compound & symmetry & case & functional & remark & result \\
\hline
Ru$_{11}$Si$_{5}$ & Pm$\bar{3}$m & - & PBEsol & - & density of states within about 0.4 eV of the Fermi level 0.884 states/eV per atom; spin polarisation near the Fermi level -10.46 %; largest spin moment on one atom 0.685 μB \\
BaFeO2H & P4/mmm & spins parallel & HSE06 & - & net magnetic moment 1.00 μB/atom \\
SnMoS2Te2 & P-6m2 & - & PET-OMat-S (machine-learned potential) & doubtful: it includes the strain energy of another functional's geometry & formation energy -0.18 eV/atom \\
YPdAu$_{4}$ & F$\bar{4}$3m & - & PBEsol & - & volume 18.6 Å³/atom \\
K3SbO4 & P-43n & - & r²SCAN & doubtful & hole mass (harmonic mean over directions) 6.845 m_e \\
CrCu2ZnN & P4/mmm & - & PBEsol & - & elastic constant C13 101.9 GPa; elastic constant C33 390.9 GPa; elastic constant C44 66.31 GPa; largest spin moment on one atom 1.182 μB; Poisson's ratio (Hill average) 0.302; longitudinal speed of sound in a polycrystal 5.831 km/s \\
C5FeO5 & C2/c & - & HSE06+D3 & - & shortest distance from Fe to its first shell of neighbours 1.783 Å; longest distance from Fe to its first shell of neighbours 1.798 Å \\
ScAuAl & P-62c & -0.8% biaxial strain in the (10-10) plane & PBEsol & - & density 8.291 g/cm³; mean distance to the nearest neighbour 2.690 Å; strain normal to the (10-10) plane 0.729 % \\
MoRu$_{4}$Co$_{3}$ & Cmm2 & external pressure of 4.5 GPa & PBEsol+DMFT & - & computed band gap 0.00 eV \\
CuWSe$_{4}$ & P2/c & - & r²SCAN & doubtful: the result may have an error that comes from the set-up or the analysis & mean distance from the Se site to its first shell of neighbours 2.496 Å \\
PdAg$_{2}$Sn$_{4}$ & C2/m & - & r²SCAN & - & volume 22.4 Å³/atom \\
ordered Sn$_{0.5}$Si$_{0.125}$Ge$_{0.375}$ & R3m & [0001] axis strained uniaxially by -0.75% & optB88-vdW & - & density of states within about 0.2 eV of the Fermi level 0.099 states/eV per atom \\
Ti$_{6}$Al$_{2}$O & Fm$\bar{3}$m & lattice fixed to that of Ti$_{6}$In$_{2}$O & PBEsol & - & longitudinal speed of sound in a polycrystal 6.635 km/s; transverse speed of sound in a polycrystal 3.658 km/s; elastic Debye temperature 485.3 K \\
LiSr$_{2}$RuO$_{6}$ & I4/m & - & r²SCAN & - & bulk modulus 100 GPa \\
AgBi2S3Cl & P21/m & +2% biaxial strain in the (001) plane & PBEsol & - & energy relative to the unstrained cell 2.769 meV/atom; mean in-plane stress, positive in tension 1.018 GPa \\
K$_{2}$LiAs & Cmcm & - & HSE06 & - & computed band gap 1.26 eV \\
beta-tridymite SiO2 & P63/mmc & - & PBEsol+D3 & doubtful & hole mass (harmonic mean over directions) 1.427 m_e \\
Ca$_{2}$LiAuIn$_{4}$ & Amm2 & - & HLE17 & - & computed band gap 0.00 eV \\
ordered MgS$_{0.5}$Te$_{0.5}$ & P1 & - & HSEsol & doubtful: it includes the strain energy of another functional's geometry & energy relative to the I-42d order 19.37 meV/atom \\
CoPtNi$_{3}$Al$_{3}$ & Amm2 & under biaxial strain of +1.5% in the (010) plane, other dimensions fixed & HSE06 & - & computed band gap 0.00 eV \\
Ta2Mn3Au & P63/mmc & - & PBEsol & - & elastic constant C33 415.7 GPa; elastic constant C44 94.93 GPa; Poisson's ratio (Hill average) 0.317; longitudinal speed of sound in a polycrystal 5.285 km/s; transverse speed of sound in a polycrystal 2.733 km/s; elastic Debye temperature 380.6 K \\
Mo$_{4}$Ru$_{3}$Al & Pmmm & - & MACE-MPA-0 (machine-learned potential) & - & lowest optical phonon at the zone centre (negative if imaginary) -156.2 cm⁻¹ \\
C$_{26}$H$_{10}$N$_{4}$O$_{4}$ & P$\bar{1}$ & - & HSE06+D3(BJ) & - & computed smallest direct gap 0.773 eV \\
Ag$_{4}$TiTe$_{4}$ & I$\bar{4}$2m & - & PET-OMat-S (machine-learned potential) & - & shear modulus (Hill average) 12.70 GPa; Young's modulus (Hill average) 33.91 GPa; elastic constant C11 48.16 GPa; elastic constant C12 26.13 GPa; elastic constant C13 28.06 GPa; elastic constant C33 47.62 GPa \\